Simulation summary

Na2PbS3SeTh (Pm) | HSE06 | incompressibility: 38 GPa
Al3CuGa2O8 (Imm2) | HSE06 | incompressibility: 202 GPa
Cu2S4TiZn (I-42m) | PBEsol | incompressibility: 89 GPa
Mg6Pd2Ga (P-3m1) | PET-MAD-S 1.6 (machine-learned potential) | incompressibility: 59 GPa
Mg2Zn2S3Te (P3m1) | PBEsol | incompressibility: 57 GPa
F2Se2Sr2Zn (P-4m2) | SevenNet-l3i5 (machine-learned potential) | incompressibility: 53 GPa
BeSn2Te4Zn (C2/m) | PET-MAD-S 1.6 (machine-learned potential) | incompressibility: 48 GPa
Ag2AuHf (I4/mmm) | PBEsol | incompressibility: 149 GPa